DFT results

Formula, Case, Method, Remark, Quadrupole coupling C_Q of ⁶⁷Zn [MHz]
amorphous InGaZnO4, "Zn atom (bonded to 5 O; 3.53 Å from the defect) at an O vacancy holding one H (charge -1; as H on metal; the missing O was bonded to 3 In and 1 Ga; nearest metals Ga at 1.5 Å, Zn at 1.9 Å, Ga at 2.2 Å, Zn at 3.2 Å and Ga at 3.3 Å)", HSE06 on r2SCAN geometries, "such values missed their lab check; a learned potential made the glass; metals trap two of the electrons, and in HSE06 such forms are almost never as stable as charge +1", 28.4